Computed values

Calculations on NH3 on a clean Ge(111) slab with a (2×2) adatom–rest-atom structure (not dissociated, surface concentration 0.60E14 cm-2) with r2SCAN+rVV10 (remark: a bond of the surface opens) yield a shortest bond from adsorbate N to surface Ge of 2.10 Å and a largest-magnitude change in N-H bond length on adsorption (signed) of 0.006 Å.